We ran PET-OMat-S+D3(BJ) (machine-learned potential) on Br3 Cs1 V1 (P6$_{3}$/mmc) (under biaxial strain of -1.5% in the (0001) plane) and found that its strain energy is 1.476 meV per atom and its half-trace of the in-plane stress tensor (compression negative) is -0.561 GPa.